First-principles data

RuCuAl2 (P4/mmm) (-1% biaxial strain in the (100) plane) was studied in PBE, where its cell length c equals 5.665 angstrom, its ρ equals 6.804 g/cm^3, its average nearest-neighbor distance ⟨dNN⟩ equals 2.580 angstrom, its minimum distance from Al to its nearest neighbors equals 2.569 angstrom, its maximum distance from Al to its first-shell neighbors equals 3.100 angstrom and its strain along the (100) plane normal equals 1.012 %.